Calculated properties

compound & space group & functional & average volume per atom [A^3/atom] \\
\hline
Mn3RhN & Pm-3m & DFT-LDA & 10.0 \\